Computed values

According to DFT-r2SCAN, RhZn2Ga (P21/m) (under biaxial strain of -0.5% in the (001) plane) has an electronic density of states near the Fermi level (within about 0.2 eV) of 0.361 states/eV per atom, an elastic strain energy of 0.621 meV per atom and a mean in-plane stress σ_∥ (positive = tensile) of -1.247 GPa.
According to DFT (LDA), Ta2MoOs (Fm-3m) has an electronic density of states near the Fermi level (within about 0.2 eV) of 0.281 states/eV per atom and a mean magnitude of the group velocity on the Fermi surface of 4.949 10⁵ m/s.
According to DFT-r2SCAN, Pd2Ni2GeTi (P4mm) has an electronic density of states near the Fermi level (within about 0.2 eV) of 0.374 states/eV per atom.
According to DFT-PBEsol, Cu4CdSn (C2/m) has an electronic density of states near the Fermi level (within about 0.2 eV) of 0.263 states/eV per atom.
According to DFT-r2SCAN, Pt5ZnAl2 (Cmmm) has an electronic density of states near the Fermi level (within about 0.2 eV) of 0.157 states/eV per atom.
At the BEEF-vdW level, RePtS2Se2 (Cm) shows an electronic density of states near the Fermi level (within about 0.2 eV) of 0.666 states/eV per atom.
At the DFT-r2SCAN level, Nb2CSe2 (R-3m) shows an electronic density of states near the Fermi level (within about 0.2 eV) of 0.209 states/eV per atom.
According to DFT-PBEsol, MgCuSTe (P4/mmm) (at p = 4.5 GPa) has an electronic density of states near the Fermi level (within about 0.2 eV) of 0.390 states/eV per atom and a mean magnitude of the group velocity on the Fermi surface of 5.658 10⁵ m/s.
According to DFT (LDA), PbIr2S6 (P-31m) has an electronic density of states near the Fermi level (within about 0.2 eV) of 1.020 states/eV per atom.
According to DFT-HSE06, niobium tetrafluoride (I4/mmm) has an electronic density of states near the Fermi level (within about 0.2 eV) of 0.262 states/eV per atom.
At the DFT-r2SCAN level, LiCu2F6 (P321) shows an electronic density of states near the Fermi level (within about 0.2 eV) of 0.246 states/eV per atom, an electron spin polarization in an energy window around E_F of -100 % and a largest atomic spin magnetic moment of 1.013 μB.
At the DFT-r2SCAN level, Ag2CuSiO4 (I-4) shows an electronic density of states near the Fermi level (within about 0.2 eV) of 0.579 states/eV per atom, an electron spin polarization in an energy window around E_F of -99.14 % and a largest atomic spin magnetic moment of 0.573 μB.
At the DFT-PBEsol level, RuFeCoGa (F-43m) shows an electronic density of states near the Fermi level (within about 0.2 eV) of 0.737 states/eV per atom, a mean magnitude of the group velocity on the Fermi surface of 2.086 10⁵ m/s, an electron spin polarization in an energy window around E_F of 31.97 % and a largest atomic spin magnetic moment of 2.739 μB.
At the DFT (LDA) level, Ti6O (P-31m) shows an electronic density of states near the Fermi level (within about 0.2 eV) of 0.780 states/eV per atom.
According to DFT-r2SCAN, IrAg2CuAl4 (P3m1) (ε_biax = +1.5% in the (0001) plane, all other strains zero) has an electronic density of states near the Fermi level (within about 0.2 eV) of 0.227 states/eV per atom, an elastic strain energy of 6.498 meV per atom and a mean in-plane stress σ_∥ (positive = tensile) of 4.433 GPa.
At the DFT-PBEsol level, Y2CrMoCSi2 (Cm) shows an electronic density of states near the Fermi level (within about 0.2 eV) of 0.346 states/eV per atom.